{"formula": "NbW3Se8", "sg": "Imm2", "xc": "PBE+D3(BJ)", "heat of formation [eV atom⁻¹]": -0.62}
{"formula": "SnInPt", "sg": "F-43m, cubic", "xc": "r²SCAN", "heat of formation [eV atom⁻¹]": -0.57}
{"formula": "InBi", "sg": "Pm-3m", "xc": "PW91", "remark": "doubtful: it includes the strain energy of another functional's geometry", "heat of formation [eV atom⁻¹]": 0.07}
{"formula": "Ni7PdSi8", "sg": "Pm, monoclinic", "xc": "GGA-PBE", "heat of formation [eV atom⁻¹]": -0.49}